Calculated properties

| Compound | Space group | Case | Theory | Remark | Computed band gap [eV] |
|---|---|---|---|---|---|
| Sr₄ZnCdO₆ | C2/m | - | PBEsol | - | 0.9 |
| Ba₂MnO₄ | I4/mmm | (100) surface plane, film thickness 9.8 Å | HSE06 | not the ground state | 0.0 |